DFT results

GeSSe (No. 7) was studied in r2SCAN+D3(BJ), where its atomic volume equals 26.1 Å³ per atom. Within MACE-MPA-0 (machine-learned potential), VCr (Imma) is found to have an enthalpy of formation of -0.07 eV per atom. Within r2SCAN+SOC, neutral N at an interstitial site in BiPdSe (No. 156) (27-atom simulation cell, with respect to the elemental phases) (remark: doubtful: it includes the strain energy of another functional's geometry) is found to have an E_f of 2.19 eV. A Li-on-Al substitution (site 1 of 3) in Al₆Mn (No. 63) (1/24 substitution) was studied in r2SCAN+rVV10, where its substitutional energy equals 0.70 eV.